Formula	Space group	Theory	K_0 [GPa]
HfZrPtP	P2_1/m, #11	MACE-MPA-0 (machine-learned potential)	155